Calculated properties

## monoclinic AlGa₃SbPAs₂ in #6
WC results
remark: doubtful: it includes the strain energy of another functional's geometry
energy of mixing from Ga3AlP2As2 and Ga3AlSb2As2 in the Pm structure: 13.03 meV/atom